HSE06-D3(BJ)//r²SCAN+rVV10 with a CCSD(T) cluster correction run on Si0.5Ge0.5(100)-(2×1), with one H on each dimer atom, etch step (*Si)Si(OH)3 + H2O(g) → *SiH + Si(OH)4(g) (H2O breaking the last Si-Si back bond; once the site has reacted with 2 H2O), at the Si that starts bonded to O at 1.63, O at 1.64, O at 1.65 and Si at 2.36 Å, whose 2.36 Å bond breaks, 1.22 nm² cell (remark: r2SCAN+rVV10 missed its lab check on barriers; may include the relief of strain in an etched pit; one random arrangement of the alloy) finished: ΔE‡_rev (adsorbed products → TS) = 2.77 eV
CCSD(T)//ωB97X-D3(BJ) run on the gas-phase dissociative ionization e⁻ + W(O)H2 → WH2⁺ (rearranged) + O + 2 e⁻ (remark: not checked against measurements; a large triples correction) finished: minimum energy thermochemically required for the reaction at 0 K = 15.86 eV
RPBE on rescaled PBEsol geometries run on Pt (space group Fm-3m), free-standing 0.58 nm diameter [111] nanowire, 12 atoms per repeat, 300 K, current along the wire (remark: not checked against measurements; its moments gain little, and may vanish with more k-points) finished: ballistic conductance at E − E_F = -0.2 eV = 3.62 G₀, ballistic conductance at E − E_F = -0.1 eV = 4.50 G₀, ballistic conductance at E − E_F = +0.1 eV = 3.99 G₀, ballistic conductance at E − E_F = +0.2 eV = 4.04 G₀
optB88-vdW//rev-vdW-DF2 run on SiCl2N(CH3)2 on Co/Si-terminated CoSi(100) (remark: the same calculation in rev-vdW-DF2 missed its lab check) finished: E_f vs. CH4(g), NH3(g), SiH4(g), HCl(g) and H2(g) = -2.42 eV
r²SCAN+rVV10 run on P42/nmc tetragonal HfO2, Er on 18.8% of cation sites, compensating O vacancies on 4.69% of O sites, fully relaxed Hf26Er6O61 supercell, one special quasi-random structure (remark: this method missed its lab check; the polar phase is strongly distorted; the tetragonal cell is distorted, and is tetragonal only on average; nearer to cubic than to tetragonal) finished: E − E_Pca2_1 = -49.9 meV per formula unit
B2GP-PLYP-D3(BJ)//ωB97X-D3(BJ) run on gaseous GeO, name: germanium monoxide finished: IP_vert = 11.32 eV
rev-vdW-DF2 run on SiH2 on p(2×2)-O/Ir(111), 0.25 ML O in fcc hollows, non-dissociative adsorption, θ = 0.98 nm⁻² (remark: at best metastable, as a reacted form is lower in r2SCAN+rVV10; a bond of the surface opens) finished: shortest adsorbate–surface Si–Ir distance = 2.36 Å
HSE06 run on ZnInGaO4 (space group R3m), B_In, ordered structure, neutral defect, B relaxed off-site, resembling an interstitial–vacancy pair (remark: its small supercell probably lowers the symmetry) finished: boron–oxygen separation (3 closest O atoms neighbouring B or its initial position) = 1.42 Å, longitudinal force constant between B and each of the 3 nearest O atoms neighboring it or its starting site = 16.2 eV/Å², B–O distance (4th to 6th nearest O among the neighbors of B and of its initial site) = 3.02 Å, B–O stretching force constant for the 4th to 6th nearest O among the neighbors of B and of its initial site = -0.9 eV/Å²
ωB97M-V/C-PCM//B3LYP-D4 run on H3PO4-induced Si–O scission of Si(NH2)2(OH)-OSiH3 (SiON cluster model) in water, 1 M etchant, 3 more waters treated explicitly, associative channel, distinct from the lowest-lying path found (remark: this method missed its lab check) finished: Gibbs free energy of activation ΔG‡ at 25 °C for the greatest climb from the reactants or any previously reached minimum = 73.9 kJ mol⁻¹
BEEF-vdW on rev-vdW-DF2 geometries run on hydroxylated α-Al2O3(0001) (15.3 bridging OH/nm²), ordered monolayer of the aminosilane C22H49NSi (O-H* + R-SiMe2(NMe2) → O-SiMe2R* + HNMe2, R = octadecyl) (remark: this kind of calculation missed its lab check) finished: surface density that minimises the energy per adsorbed molecule (2.04, 2.56 and 3.41 compared) = 2.04 molecules/nm²
r²SCAN+rVV10 run on coherent epitaxial Ta film on Pt(111), 1 ML (remark: the slab's magnetism may be an artefact) finished: work function = 5.17 eV, min. distance, first deposited layer to substrate platinum atoms = 2.74 Å, q_Bader per atom (first layer) = 0.50 e, size of the outermost atomic layer's Hirshfeld spin moment, per atom = 0.30 μ_B, surface-layer d-band centre with respect to the Fermi level = 0.96 eV
HSE06 ΔSCF on r²SCAN geometries run on zincblende GaP (space group F-43m), P_Ga, charge +2, atom: P with 4 P at 2.24 Å, part of the defect (remark: such values missed their lab check, which had only other elements) finished: P 2p core-level shift relative to the perfect crystal = 3.69 eV